formula	space group	case	theory	remark	result
Be₂CdN₂	P3̄m1	-	PBEsol	-	C13 119.4 GPa; C33 334.0 GPa; C44 40.87 GPa; Hill-averaged Poisson ratio 0.325; longitudinal wave velocity of the polycrystalline aggregate 6.934 km s⁻¹; aggregate shear-wave velocity V_S 3.530 km s⁻¹
ordered AlP₀.₅As₀.₅	R3m	-	PBE+D3	-	C13 38.05 GPa; C33 155.0 GPa; C44 39.26 GPa; Hill-averaged Poisson ratio 0.257; empirical Vickers hardness estimate 6.724 GPa; longitudinal wave velocity of the polycrystalline aggregate 6.699 km s⁻¹
NbAs (niobium arsenide)	P6₃/mmc	-	PBEsol	-	C13 146.4 GPa; C33 351.0 GPa; C44 200.2 GPa; Hill-averaged Poisson ratio 0.259; longitudinal wave velocity of the polycrystalline aggregate 6.125 km s⁻¹; aggregate shear-wave velocity V_S 3.495 km s⁻¹
ordered W₀.₂₅Mo₀.₇₅S₂	P6̄m2	-	GFN1-xTB (tight binding)	doubtful: it relaxed to a cell whose proportions differ from the given one's by over 8%	C13 12.17 GPa; C33 82.55 GPa; C44 7.84 GPa; Hill-averaged Poisson ratio 0.291
Ca₂F₆Sr	P3̄m1	-	r²SCAN	-	C13 60.77 GPa; C33 131.3 GPa; C44 46.72 GPa; Hill-averaged Poisson ratio 0.296; longitudinal wave velocity of the polycrystalline aggregate 6.120 km s⁻¹; aggregate shear-wave velocity V_S 3.293 km s⁻¹
ordered ZnSe₀.₅Te₀.₅	P3m1	-	PBEsol	-	C13 31.95 GPa; C33 110.4 GPa; C44 20.83 GPa; Hill-averaged Poisson ratio 0.304; longitudinal wave velocity of the polycrystalline aggregate 4.007 km s⁻¹; aggregate shear-wave velocity V_S 2.127 km s⁻¹
AlN₂Y	P4/mmm	-	PBEsol	-	C13 101.1 GPa; C33 365.0 GPa; C44 147.6 GPa
CuInPb₂	P4/mmm	at the lattice parameters of Pt₂CuIn	PBEsol	-	C13 354.3 GPa; C33 394.5 GPa; C44 104.2 GPa; direction-averaged Drude plasma frequency 11.22 eV; intraband plasma frequency ω_p (E ∥ ab) 11.32 eV; Drude plasma energy ħω_p along the c axis 11.04 eV
FeO₆Pb₂Ti	P4/mmm	-	PBEsol	-	C13 121.5 GPa; C33 298.5 GPa; C44 101.0 GPa; largest single-site spin moment (m_max) 2.488 Bohr magnetons; Hill-averaged Poisson ratio 0.276; longitudinal wave velocity of the polycrystalline aggregate 5.774 km s⁻¹
ordered Sn₀.₅Ge₂Si₀.₅N₄	R3m	-	PBEsol	-	C13 89.48 GPa; C33 501.1 GPa; C44 126.8 GPa; Hill-averaged Poisson ratio 0.236; empirical Vickers hardness estimate 22.20 GPa; longitudinal wave velocity of the polycrystalline aggregate 8.166 km s⁻¹
AlC₂Zr	P4/mmm	-	PBEsol	-	C13 115.2 GPa; C33 331.4 GPa; C44 87.55 GPa; Hill-averaged Poisson ratio 0.270; longitudinal wave velocity of the polycrystalline aggregate 8.160 km s⁻¹; aggregate shear-wave velocity V_S 4.579 km s⁻¹
MgCd2ZnO4	P3m1	-	PBEsol	-	C13 92.55 GPa; C33 194.7 GPa; C44 21.19 GPa; Hill-averaged Poisson ratio 0.390; longitudinal wave velocity of the polycrystalline aggregate 5.123 km s⁻¹; aggregate shear-wave velocity V_S 2.174 km s⁻¹
ordered AlSe₀.₅S₀.₅	P6̄m2	-	LDA	-	C13 10.36 GPa; C33 36.89 GPa; C44 8.08 GPa; Hill-averaged Poisson ratio 0.256
ordered AlP₀.₅As₀.₂₅Sb₀.₂₅	P4̄2m	-	PBEsol	-	C13 54.91 GPa; C33 107.7 GPa; C44 49.41 GPa; Hill-averaged Poisson ratio 0.274; empirical Vickers hardness estimate 5.835 GPa; longitudinal wave velocity of the polycrystalline aggregate 6.141 km s⁻¹
SeTe₂Zn₃	P3m1	-	PBE	-	C13 26.05 GPa; C33 89.44 GPa; C44 20.70 GPa; Hill-averaged Poisson ratio 0.284; longitudinal wave velocity of the polycrystalline aggregate 3.821 km s⁻¹; aggregate shear-wave velocity V_S 2.098 km s⁻¹
β-indium monoselenide	P6₃/mmc	-	PBEsol+D3	-	C13 16.38 GPa; C33 50.30 GPa; C44 9.84 GPa; Hill-averaged Poisson ratio 0.295